## Ni₄PtFeMn₂ [Pmm2], ε_biax = +1.5% in the (010) plane
r2SCAN results
total magnetic moment per atom: 1.65 μB/atom